DFT results

We ran r2SCAN on V4IrNi3 [R-3m] (at 1.5 GPa) (remark: doubtful) and found that its magnetic moment per atom is 0.30 μB per atom.
We ran PBEsol on KReBr₆ [R3̄] ((0001) plane strained biaxially by -3%, remaining dimensions unchanged) and found that its magnetic moment per atom is 0.25 μB per atom.
We ran HSE06 on Ba₃CaIr₂O₈ [P3̄m1] and found that its magnetic moment per atom is 0.14 μB per atom.
When Co₄Pt₅Zn [P4/mmm] is calculated with PBEsol, the magnetic moment per atom is 0.88 μB per atom.
When RuNi₃Ag₃Al [R3m] is calculated with optPBE-vdW, the magnetic moment per atom is 0.23 μB per atom.
We ran PBEsol on CaFeSi₂ [Cmcm] (external pressure of 7.5 GPa) and found that its magnetic moment per atom is 0.00 μB per atom.
When MnFe₃Pd [I4mm] is calculated with r2SCAN, the magnetic moment per atom is 2.51 μB per atom.
When Fe6GaTl [P4/mmm] (+1.5% biaxial strain in the (001) plane) is calculated with LDA, the magnetic moment per atom is 1.70 μB per atom.
We ran revTPSS on BaSrCo₂O₆ [P4/mmm] (initial symmetry P4/m) and found that its magnetic moment per atom is 0.54 μB per atom.
When γ-MnS (moments alternating up-down-up-down) is calculated with HSE06, the magnetic moment per atom is 0.00 μB per atom.
When Fe₂Co₃In [C2/m] is calculated with PBEsol, the magnetic moment per atom is 1.61 μB per atom.
We ran PBEsol on CoAg₆Al [P4/mmm] ((001) plane strained biaxially by +2.25%, remaining dimensions unchanged) and found that its magnetic moment per atom is 0.00 μB per atom.
When Nb₂CoIrNi₈ [P4̄m2] (uniaxially strained by -1.6% along [100]) is calculated with r2SCAN, the magnetic moment per atom is 0.34 μB per atom.
We ran PBEsol on Fe4Co3NiB4 [Amm2] and found that its magnetic moment per atom is 0.76 μB per atom.
When MnSeO₅ [C2/c] is calculated with OFR2, the magnetic moment per atom is 0.43 μB per atom.
When MnNi5Cu6 [Immm] (at 9 GPa) is calculated with r2SCAN, the magnetic moment per atom is 0.48 μB per atom.